Simulation summary

α-cristobalite SiO2(101) with 4.9 single silanols per nm², band of the O-H stretch of weakly hydrogen-bonded OH bonded to Si (the higher in wavenumber of 2 such; 3 modes per cell) at the reacting site before the step O-H* + RuCpEt(CO)2 → O-Ru(C5H5)(CO)2* + C2H6, 1.6 nm² cell / PBEsol / mean length of the stretching bonds 0.979 Å
HfO2 (Pca2_1), Ta-La pair (Ta_Hf–La_Hf), in its lowest form at each charge / DD-r2SCAN (remark: not checked against measurements) / lowest principal value of the elastic dipole (positive if it expands the crystal) (charge 0) 12.1 eV / middle principal value of the elastic dipole (positive if it expands the crystal) (charge 0) 14.2 eV / highest principal value of the elastic dipole (positive if it expands the crystal) (charge 0) 21.6 eV